- YB3O6 (yttrium metaborate) [#176]: r²SCAN volume 15.3 Å³ per atom
- SrAl2O(BO3)2 [#155]: r²SCAN electronic permittivity 2.37, lowest optical vibration at Γ 27 cm⁻¹, highest vibration at Γ, with the longitudinal shift 1407 cm⁻¹